The (11-20) surface of Sc2ZrN2 in R-3m (11.2 Å film) was studied in PET-OMat-S (machine-learned potential), where its specific surface energy equals 1.69 J/m2. Er substituting for Ti in C54 TiSi2 in Fddd (1 in 12) was studied in HSE, where its electronic density of states near the Fermi level (within about 0.4 eV) equals 0.304 states/eV per atom, its spin polarisation near the Fermi level equals -0.23 %, its total spin moment m_s of the cell equals 3.05 μB and its largest local magnetic moment (spin contribution) equals 3.034 μB. Within rMS-RPBEl, a neutral Ni interstitial in NiCo2Te4 in I4_1/amd (28 atoms per supercell, pure elements as reference) (remark: doubtful: it includes the strain energy of another functional's geometry) is found to have a ΔE_f of 0.32 eV. Within PET-OMAD-S (machine-learned potential), a neutral Nb-on-Ir antisite in Nb2IrRh in P4/mmm (32-atom cell, from the pure elements) is found to have a ΔE_f of 1.93 eV. diindium pentatelluride in C2/m was studied in rVV10, where its CBM effective mass equals 0.26 m_0. W on the Ge site in Bi2Ge3O9 in P6_3/m (on 1 of 6 sublattice sites) was studied in LDA (remark: doubtful: it includes the strain energy of another functional's geometry), where its energy of substitution equals -0.07 eV. Within HSE, the BaHfAs2 (11-20) surface in P6_3/mmc (6.0 Å thick film) (remark: doubtful: it includes the strain energy of another functional's geometry) is found to have a specific surface energy of 0.90 J/m2. Within rev-vdW-DF2, a neutral Ru-on-Al antisite defect (site 2 of 2) in Ba2RuAlO6 in R-3m (40 atoms per supercell, pure elements as reference) (remark: not the ground state; doubtful: it includes the strain energy of another functional's geometry) is found to have a ΔE_f of 4.71 eV. Within optB88-vdW, a neutral missing Al atom (site 1 of 3) in Ru6Al5P in Immm (24 atoms per supercell, pure elements as reference) (remark: doubtful: it includes the strain energy of another functional's geometry) is found to have a ΔE_f of 3.09 eV. the HfNbAu (100) surface in P4/nmm (8.5 Å thick film) was studied in r²SCAN (remark: doubtful: the average over energy may be far from the value at the Fermi level itself, and can even change the other way), where its electronic density of states near the Fermi level (within about 0.2 eV) equals 0.787 states/eV per atom. Within GGA-PBEsol, the (001) surface of Ba2Si in Pnma (14.9 Å film) is found to have a specific surface energy of 0.47 J/m2. Within r²SCAN+D3(BJ), P on the O site in CsRbSn2O3 in R-3m (on 1 of 12 sublattice sites) (remark: doubtful) is found to have a total spin moment m_s of the cell of 0.333 μB and a largest local magnetic moment (spin contribution) of 0.155 μB. Vanadium on the La site in La2Cu2O5 in Pbam (on 1 of 8 sublattice sites) was studied in PET-MAD-S 1.6 (machine-learned potential), where its energy of substitution equals 3.57 eV. Ga5AlP4As2 in Cm was studied in HSE, where its calculated maximum gap around the Fermi energy equals 2.133 eV and its calculated HOMO-LUMO energy gap ΔE_HL equals 2.133 eV. In experiments on bulk ScCo (CsCl type, Pm-3m), the band gap is 0 eV (a metal, no gap). the B2 ScCo (110) surface (10.9 Å thick film) was studied in r²SCAN, where its calculated band gap E_g equals 0.00 eV. Within optPBE-vdW, the CuPtSb (110) surface in Cmce (9.8 Å thick film) (remark: doubtful: it includes the strain energy of another functional's geometry) is found to have a specific surface energy of 1.03 J/m2. Within r²SCAN, a (0001)-oriented slab of Pt2Cu (approximately 13 Å thick, with Ni on the outermost Pt sites) is found to have a calculated band gap E_g of 0.00 eV. Within GGA-PBEsol, As on the Si site in ScCu2Si in Cmcm (on 1 of 8 sublattice sites) is found to have an energy of substitution of -0.25 eV. the NaAgC2 (110) surface in P4/mmm (10.5 Å thick film) was studied in GGA-PBEsol, where its electron affinity (EA) equals 3.85 eV. In substituting for Si (site 4 of 4) in Sn4Si4CGe7 in P1 (1 in 8) was studied in optB88-vdW, where its calculated HOMO-LUMO energy gap ΔE_HL equals 0.000 eV. Within r²SCAN, Hf4C3Ge in P63/mmc is found to have a lattice constant a of 3.301 Å and a cell parameter along the c axis of 23.92 Å. the LaScAgGa (110) surface in F-43m (12.6 Å thick film) was studied in GGA-PBEsol, where its electronic density of states near the Fermi level (within about 0.2 eV) equals 0.949 states/eV per atom. Within LDA, a neutral S vacancy (site 2 of 4) in Mg3Pb4S7 in R-3m (42-atom cell, from the pure elements) (remark: doubtful: it includes the strain energy of another functional's geometry) is found to have a ΔE_f of 2.16 eV. Within GGA-PBEsol, a neutral Rh vacancy in Hf3ZrRh2 in P4/mmm (24-atom cell, from the pure elements) is found to have a ΔE_f of 2.66 eV. ZnInPS in R3m was studied in r²SCAN, where its calculated lowest direct bandgap equals 1.244 eV. Within HSE, the Cs2RbAsF6 (110) surface in Fm-3m (6.6 Å thick film) is found to have a specific surface energy of 0.11 J/m2. A neutral missing P atom (site 5 of 5) in Ta3Nb5P8 in P1 (cell size N_atoms = 32) was studied in r²SCAN, where its average outward displacement of the defect's nearest neighbors equals 0.021 Å and its maximum host-atom displacement equals 0.060 Å. Within GGA-PBEsol, the (110) surface of Hf5Te4 in I4/m (15.0 Å film) is found to have a calculated band gap E_g of 0.00 eV. Within HSE, a neutral O interstitial in Ra2LuSbO6 in Fm-3m (cell size N_atoms = 30) is found to have a calculated HOMO-LUMO energy gap ΔE_HL of 2.642 eV, a total spin moment m_s of the cell of 2 μB and a largest local magnetic moment (spin contribution) of 1.306 μB. Within SCAN, Cu3InTiSe4 in P-43m is found to have a directionally averaged hole effective mass (harmonic mean) of 5.468 m_0. SrNi4O8 in R-3m was studied in r²SCAN, where its electronic density of states near the Fermi level (within about 0.4 eV) equals 0.497 states/eV per atom, its spin polarisation near the Fermi level equals 39.68 % and its largest local magnetic moment (spin contribution) equals 1.462 μB. Cr on the Sn site in Fe3Sn in P6_3/mmc (on 1 of 6 sublattice sites) was studied in GGA-PBEsol (remark: doubtful), where its electronic density of states near the Fermi level (within about 0.4 eV) equals 0.822 states/eV per atom, its spin polarisation near the Fermi level equals -23.78 %, its total spin moment m_s of the cell equals 34.05 μB and its largest local magnetic moment (spin contribution) equals 2.825 μB.